Calculated properties

According to r²SCAN molecular dynamics, one impact of a neutral 50 eV Ar atom on initially bare monoclinic HfO2(-111), after adding 10.7 HF per nm² (normal incidence, impact line 1.26 Å from a H atom 0.3 Å below the top and 1.79 Å from a F atom 0.2 Å below the top, slab at 0 K) (remark: the total energy wasn't well conserved; one trajectory, not a mean) has a largest recoil energy imparted to any one oxygen atom of the target of 4.76 eV, a largest recoil energy imparted to any one hafnium atom of the target of 4.00 eV, a largest recoil energy imparted to any one fluorine atom of the target of 9.24 eV and a largest recoil energy imparted to any one hydrogen atom of the target of 2.95 eV.